Q: What does a collision-limit estimate on r2SCAN-D4//PBE0-D3(BJ) give for the gas-phase reaction GeH3Cl → GeH3 + Cl (remark: not checked against measurements)?
A: The log10 of an upper bound on the high-pressure rate constant in s⁻¹ (200 °C) is -26.9, the log10 of an upper bound on the high-pressure rate constant in s⁻¹ (300 °C) is -19.3 and the log10 of an upper bound on the high-pressure rate constant in s⁻¹ (400 °C) is -14.0.

Task: estimate the a collision-limit estimate on PBE0-D3(BJ) result for the gas-phase reaction Si(NMe2)3(OiPr) → Si(NMe2)2(OiPr) + NMe2 (remark: not checked against measurements).
Answer: log10 of an upper bound on the high-pressure rate constant in s⁻¹ (200 °C) -22.9, log10 of an upper bound on the high-pressure rate constant in s⁻¹ (300 °C) -15.3 and log10 of an upper bound on the high-pressure rate constant in s⁻¹ (400 °C) -10.0

Task: estimate the a collision-limit estimate on PBE0-D3(BJ) result for the gas-phase reaction WF3Cl3 → WF2Cl3 + F (remark: not checked against measurements).
Answer: log10 of an upper bound on the high-pressure rate constant in s⁻¹ (200 °C) -25.2, log10 of an upper bound on the high-pressure rate constant in s⁻¹ (300 °C) -17.8 and log10 of an upper bound on the high-pressure rate constant in s⁻¹ (400 °C) -12.5

Task: estimate the a collision-limit estimate on PBE0-D3(BJ) result for the gas-phase reaction MgF → Mg + F (remark: not checked against measurements).
Answer: log10 of an upper bound on the high-pressure rate constant in s⁻¹ (200 °C) -32.8, log10 of an upper bound on the high-pressure rate constant in s⁻¹ (300 °C) -24.5 and log10 of an upper bound on the high-pressure rate constant in s⁻¹ (400 °C) -18.7

Q: What does a collision-limit estimate on CCSD(T)//PBE0-D3(BJ) give for the gas-phase reaction As(SiH3)Cl2 → AsCl2 + SiH3 (remark: not checked against measurements)?
A: The log10 of an upper bound on the high-pressure rate constant in s⁻¹ (200 °C) is -8.0, the log10 of an upper bound on the high-pressure rate constant in s⁻¹ (300 °C) is -3.5 and the log10 of an upper bound on the high-pressure rate constant in s⁻¹ (400 °C) is -0.3.

Q: What does a collision-limit estimate on r2SCAN-D4//PBE0-D3(BJ) give for the gas-phase reaction SnCl3(acac) → SnCl3 + acac (acac: acetylacetonato) (remark: not checked against measurements)?
A: The log10 of an upper bound on the high-pressure rate constant in s⁻¹ (200 °C) is -11.9, the log10 of an upper bound on the high-pressure rate constant in s⁻¹ (300 °C) is -6.3 and the log10 of an upper bound on the high-pressure rate constant in s⁻¹ (400 °C) is -2.3.

Task: estimate the a collision-limit estimate on ωB97M-V//PBE0-D3(BJ) result for the gas-phase reaction Sn(dmap)2 → Sn(dmap) + dmap (dmap: 1-dimethylamino-2-propoxo) (remark: not checked against measurements).
Answer: log10 of an upper bound on the high-pressure rate constant in s⁻¹ (200 °C) -22.2, log10 of an upper bound on the high-pressure rate constant in s⁻¹ (300 °C) -14.6 and log10 of an upper bound on the high-pressure rate constant in s⁻¹ (400 °C) -9.2

Q: What does a collision-limit estimate on ωB97M-V//PBE0-D3(BJ) give for the gas-phase reaction Y(C5Me5)3 → Y(C5Me5)2 + C5Me5 (remark: not checked against measurements)?
A: The log10 of an upper bound on the high-pressure rate constant in s⁻¹ (200 °C) is -2.7, the log10 of an upper bound on the high-pressure rate constant in s⁻¹ (300 °C) is 1.9 and the log10 of an upper bound on the high-pressure rate constant in s⁻¹ (400 °C) is 5.2.

Q: What does a collision-limit estimate on ωB97M(2)//PBE0-D3(BJ) give for the gas-phase reaction NH2Cl → NH2 + Cl (remark: not checked against measurements)?
A: The log10 of an upper bound on the high-pressure rate constant in s⁻¹ (200 °C) is -11.8, the log10 of an upper bound on the high-pressure rate constant in s⁻¹ (300 °C) is -6.9 and the log10 of an upper bound on the high-pressure rate constant in s⁻¹ (400 °C) is -3.4.

Q: What does a collision-limit estimate on ωB97M(2)//PBE0-D3(BJ) give for the gas-phase reaction GeCl3(NEt2) → GeCl3 + NEt2 (remark: not checked against measurements)?
A: The log10 of an upper bound on the high-pressure rate constant in s⁻¹ (200 °C) is -14.5, the log10 of an upper bound on the high-pressure rate constant in s⁻¹ (300 °C) is -8.5 and the log10 of an upper bound on the high-pressure rate constant in s⁻¹ (400 °C) is -4.3.

Task: estimate the a collision-limit estimate on CCSD(T)//PBE0-D3(BJ) result for the gas-phase reaction PF2 → PF + F (remark: not checked against measurements).
Answer: log10 of an upper bound on the high-pressure rate constant in s⁻¹ (200 °C) -37.8, log10 of an upper bound on the high-pressure rate constant in s⁻¹ (300 °C) -28.3 and log10 of an upper bound on the high-pressure rate constant in s⁻¹ (400 °C) -21.7

Task: estimate the a collision-limit estimate on CCSD(T)//PBE0-D3(BJ) result for the gas-phase reaction ZrCpI3 → ZrCpI2 + I (remark: not checked against measurements).
Answer: log10 of an upper bound on the high-pressure rate constant in s⁻¹ (200 °C) -18.2, log10 of an upper bound on the high-pressure rate constant in s⁻¹ (300 °C) -12.1 and log10 of an upper bound on the high-pressure rate constant in s⁻¹ (400 °C) -7.9

Q: What does a collision-limit estimate on ωB97M(2)//PBE0-D3(BJ) give for the gas-phase reaction BCl2(OH) → BCl2 + OH (remark: not checked against measurements)?
A: The log10 of an upper bound on the high-pressure rate constant in s⁻¹ (200 °C) is -50.1, the log10 of an upper bound on the high-pressure rate constant in s⁻¹ (300 °C) is -38.2 and the log10 of an upper bound on the high-pressure rate constant in s⁻¹ (400 °C) is -29.8.

Q: What does a collision-limit estimate on ωB97M(2)//PBE0-D3(BJ) give for the gas-phase reaction Mg(vinyl)Cl → MgCl + vinyl (remark: not checked against measurements)?
A: The log10 of an upper bound on the high-pressure rate constant in s⁻¹ (200 °C) is -14.4, the log10 of an upper bound on the high-pressure rate constant in s⁻¹ (300 °C) is -8.8 and the log10 of an upper bound on the high-pressure rate constant in s⁻¹ (400 °C) is -4.8.

Q: What does a collision-limit estimate on CCSD(T)//PBE0-D3(BJ) give for the gas-phase reaction Cr(C6H6)2 → Cr(C6H6) + C6H6 (remark: not checked against measurements)?
A: The log10 of an upper bound on the high-pressure rate constant in s⁻¹ (200 °C) is -14.3, the log10 of an upper bound on the high-pressure rate constant in s⁻¹ (300 °C) is -8.0 and the log10 of an upper bound on the high-pressure rate constant in s⁻¹ (400 °C) is -3.6.

Task: estimate the a collision-limit estimate on PBE0-D3(BJ) result for the gas-phase reaction ScCl2(NMe2) → ScCl2 + NMe2 (remark: not checked against measurements).
Answer: log10 of an upper bound on the high-pressure rate constant in s⁻¹ (200 °C) -20.7, log10 of an upper bound on the high-pressure rate constant in s⁻¹ (300 °C) -13.7 and log10 of an upper bound on the high-pressure rate constant in s⁻¹ (400 °C) -8.8

Task: estimate the a collision-limit estimate on ωB97M(2)//PBE0-D3(BJ) result for the gas-phase reaction SiEt(OMe)3 → Si(OMe)3 + Et (remark: not checked against measurements).
Answer: log10 of an upper bound on the high-pressure rate constant in s⁻¹ (200 °C) -23.5, log10 of an upper bound on the high-pressure rate constant in s⁻¹ (300 °C) -15.9 and log10 of an upper bound on the high-pressure rate constant in s⁻¹ (400 °C) -10.6

Task: estimate the a collision-limit estimate on PBE0-D3(BJ) result for the gas-phase reaction GaMe3(OH2) → GaMe3 + H2O (remark: not checked against measurements).
Answer: log10 of an upper bound on the high-pressure rate constant in s⁻¹ (200 °C) 12.5

Q: What does a collision-limit estimate on PBE0-D3(BJ) give for the gas-phase reaction Bi(nPr)3 → Bi(nPr)2 + nPr (remark: not checked against measurements)?
A: The log10 of an upper bound on the high-pressure rate constant in s⁻¹ (200 °C) is -1.0, the log10 of an upper bound on the high-pressure rate constant in s⁻¹ (300 °C) is 2.8 and the log10 of an upper bound on the high-pressure rate constant in s⁻¹ (400 °C) is 5.5.

Q: What does a collision-limit estimate on ωB97M(2)//PBE0-D3(BJ) give for the gas-phase reaction ReI4 → ReI3 + I (remark: not checked against measurements; a ground state's spin is unsure)?
A: The log10 of an upper bound on the high-pressure rate constant in s⁻¹ (200 °C) is -6.9, the log10 of an upper bound on the high-pressure rate constant in s⁻¹ (300 °C) is -2.7 and the log10 of an upper bound on the high-pressure rate constant in s⁻¹ (400 °C) is 0.3.

Q: What does a collision-limit estimate on CCSD(T)//PBE0-D3(BJ) give for the gas-phase reaction AlBr3(CO) → AlBr3 + CO (remark: not checked against measurements; at the collision or kT/h limit)?
A: The log10 of an upper bound on the high-pressure rate constant in s⁻¹ (300 °C) is 13.1 and the log10 of an upper bound on the high-pressure rate constant in s⁻¹ (400 °C) is 13.1.

Task: estimate the a collision-limit estimate on ωB97M-V//PBE0-D3(BJ) result for the gas-phase reaction PBr2 → PBr + Br (remark: not checked against measurements).
Answer: log10 of an upper bound on the high-pressure rate constant in s⁻¹ (200 °C) -12.8, log10 of an upper bound on the high-pressure rate constant in s⁻¹ (300 °C) -7.9 and log10 of an upper bound on the high-pressure rate constant in s⁻¹ (400 °C) -4.4

Task: estimate the a collision-limit estimate on ωB97M(2)//PBE0-D3(BJ) result for the gas-phase reaction GaCl3(AsH3) → GaCl3 + AsH3 (remark: not checked against measurements).
Answer: log10 of an upper bound on the high-pressure rate constant in s⁻¹ (200 °C) 11.2, log10 of an upper bound on the high-pressure rate constant in s⁻¹ (300 °C) 12.2 and log10 of an upper bound on the high-pressure rate constant in s⁻¹ (400 °C) 12.9

Task: estimate the a collision-limit estimate on PBE0-D3(BJ) result for the gas-phase reaction SnCl2(C2H4) → SnCl2 + C2H4 (remark: not checked against measurements; a ligand is only loosely held).
Answer: log10 of an upper bound on the high-pressure rate constant in s⁻¹ (200 °C) 12.7